{"formula": "cubic CoSi₂", "sg": "Fm3̄m, cubic", "case": "0.2 at.% Co-rich", "xc": "RPBE + transition-state theory with r2SCAN vibrations", "remark": "the same calculation in r2SCAN missed its lab check on diffusion in compounds; the vibrations may not be converged with the k-points; a lower path may exist", "base-10 logarithm of the net-transport diffusion coefficient of cobalt, as distinct from its tracer value, in cm²/s at 100 °C": -34.8, "base-10 logarithm of the net-transport diffusion coefficient of cobalt, as distinct from its tracer value, in cm²/s at 300 °C": -23.9, "base-10 logarithm of the net-transport diffusion coefficient of cobalt, as distinct from its tracer value, in cm²/s at 400 °C": -20.9}